ordered Sn₀.₂₅Ge₀.₇₅Se₂ (space group C2, no. 5) by PBEsol+D3(BJ) (remark: doubtful: it includes the strain energy of another functional's geometry) → ΔH_mix relative to GeSe₂ (I4̄2d) and SnSe₂ (I4̄2d) 1.913 meV atom⁻¹